RPBE//r2SCAN+rVV10 run on hydroxylated (101) surface of α-cristobalite SiO2, 4.9 OH nm⁻², all single silanols, reaction O-Si(OEt)3* + O3 → O-Si(OEt)2(OCHMe-OOOH)* (oxidant's insertion; following O-H* + Si(OEt)4 → O-Si(OEt)3* + EtOH; the grafted Si is bonded to one O of the surface), 1.63 nm² supercell (remark: not checked against measurements; one determinant describes ozone poorly) finished: E_a (relative to the adsorbed state) = 0.54 eV, TS energy vs. separated reactants = 0.67 eV, energy barrier of the reverse step = 2.28 eV, overall kinetic barrier (largest cumulative energy climb between any state and a later one) = 0.67 eV
HSE06-D3(BJ)//r2SCAN+rVV10 run on (2×1) Si(100) with Cl on every dimer atom, one each, etch step (*Ge)2(*SiCl)SiCl + Cl(g) → (*Ge)(*SiCl)SiCl2 + *Ge• (Cl• breaking the Si-Ge back bond, from the Si side; Ge in place of two of the site's Si neighbours), 1.18 nm² supercell (remark: this method missed its lab check on barriers; semilocal DFT tends to lower or remove radicals' barriers; the saddle covers only part of the step; the saddle may be that of another motion) finished: activation energy E_a, referenced to the adsorbed state = 0.06 eV, overall barrier height, max(E_j − E_i) for state j after state i = 0.06 eV
HSE06-D3(BJ)//r2SCAN+rVV10 run on clean (-111) face of m-ZrO2, reaction Sn(NMe2)4 → Sn(NMe2)3* + NMe2* (dissociative adsorption), cell area 1.33 nm² (remark: r2SCAN+rVV10 missed its lab check on barriers) finished: forward barrier from the adsorbed state = 0.33 eV, energy of the transition state with respect to the infinitely separated reactants = -3.09 eV, E_a (reverse) = 0.04 eV, overall kinetic barrier (largest E_later − E_earlier over all pairs of states) = 0.33 eV
r2SCAN+rVV10 run on hydroxylated monoclinic HfO2(-111), with 2.3 terminal OH and 2.3 bridging OH per nm², reaction O-SiH2(NEt2)* + H2O → O-SiH2(OH)* + HNEt2 (co-reactant's ligand exchange; following O-H* + SiH2(NEt2)2 → O-SiH2(NEt2)* + HNEt2; the grafted Si is bonded to one O of the surface), 1.31 nm² cell (remark: this method missed its lab check on barriers; a higher saddle may lie on the way; the barrier may be largely the molecule's release from another site) finished: E_a (relative to the adsorbed state) = 0.88 eV, TS energy vs. separated reactants = -0.53 eV, activation energy of the reverse reaction starting from an intermediate = 0.44 eV, overall energy barrier including desorption (largest rise from any state to a later one) = 0.95 eV
r2SCAN+rVV10 run on otherwise clean Ge(001)-2×1, reaction F* + H* → HF(g) (recombinative desorption) at neighbouring atoms of two dimers in one row (Ge-F and Ge-H), 2.56 nm² cell (remark: this method missed its lab check on barriers) finished: activation barrier = 1.67 eV, E_b,rev referenced to the adsorbed products = 0.40 eV
RPBE//r2SCAN+rVV10 run on β-Si3N4(10-10) with 4.5 NH2 and 4.5 NH per nm², etch step (*N)2SiF2 + HF(g) + H2O(g) → (*N)SiF3 + *NH + H2O(g) (HF breaking the Si-N back bond, with H2O as the proton's relay; once the site has reacted with 1 HF), 1.32 nm² cell (remark: r2SCAN+rVV10 missed its lab check on barriers; a lower path may exist) finished: forward barrier from the adsorbed state = 2.14 eV, E_TS (relative to separated reactants) = 1.48 eV, reverse activation barrier with respect to the adsorbed final state = 2.42 eV
r2SCAN+rVV10 run on otherwise H-passivated Ge(001)-2×1 surface, reaction F* + H* → HF(g) (recombinative desorption) at neighbouring atoms of two dimers in one row (Ge-F and Sn-H), 2.56 nm² supercell (remark: this method missed its lab check on barriers) finished: activation barrier = 1.58 eV, E_b,rev referenced to the adsorbed products = 0.32 eV, overall energy barrier including desorption (largest rise from any state to a later one) = 1.62 eV
PBE0-D3(BJ) on r2SCAN+rVV10 geometries run on a-SiO2 with OH:Si = 1:6 (Si36O75H6 cell), reaction Si-OH + HBr → Si-Br + H2O of one molecule with one Si-OH bond, mean of representative bonds, n = 3 (remark: barely checked against measurements; the glass is a bond-switching model; probably about 0.2 eV too low, to judge by coupled cluster on molecules; a higher saddle may lie on the way; at some sites a higher saddle may lie on the way) finished: energy barrier relative to the most stable pre-reaction complex at the bond = 0.98 eV
HSE06-D3(BJ)//r2SCAN+rVV10 with a CCSD(T) cluster correction run on otherwise H-covered Si(001)-2×1, with its top layer of Ge, reaction GeH2C4H9* → GeH3* + CH2C(CH3)2(g) (β-hydride elimination; the group's β H atom goes to the Ge atom that bore the alkyl) at the two atoms of one dimer (Ge-GeH2C4H9 and Ge-H), cell area 2.36 nm² (remark: not checked against measurements) finished: activation energy = 3.70 eV, reverse activation barrier E_a,r with respect to the adsorbed products = 2.70 eV
HSE06-D3(BJ)//r2SCAN+rVV10 run on pristine GaAs(110), etch step (*As)2(*AsH)GaCl → the surface without it + GaCl(g) (GaCl leaving; once the site has reacted with 1 HCl), cell area 1.35 nm² (remark: not checked against measurements; a spin crossing wasn't calculated; a structure isn't fully relaxed; it's only for a move to another site; its electronic state is in doubt; the saddle may be that of another motion) finished: energy barrier = 2.86 eV, reverse activation barrier with respect to the adsorbed final state = 1.05 eV
RPBE//r2SCAN+rVV10 run on AlN (10-10) surface, otherwise clean, reaction SiH4(g) + NH2* → NH(SiH3)* + H2(g) (exchange with a surface group; the two bonds swap partners) at a surface Al atom, next to an H-covered N atom, in-plane cell area 1.23 nm² (remark: not checked against measurements; other bonds change too) finished: E_a (relative to the adsorbed state) = 1.67 eV, TS energy vs. separated reactants = 1.61 eV, E_b,rev referenced to the adsorbed products = 2.05 eV
HSE06-D3(BJ)//r2SCAN+rVV10 run on amorphous InGaZnO4 with 6.9 OH per nm², reaction O-H* + GaEt3 → O-GaEt2* + C2H6 (first ligand exchange), 1.16 nm² cell (remark: r2SCAN+rVV10 missed its lab check on barriers; one patch of a glass that a learned potential made) finished: forward barrier from the adsorbed state = 0.66 eV, energy of the transition state with respect to the infinitely separated reactants = -0.89 eV, reverse activation barrier E_a,r with respect to the adsorbed products = 1.72 eV, overall energy barrier including desorption (largest rise from any state to a subsequent one) = 0.66 eV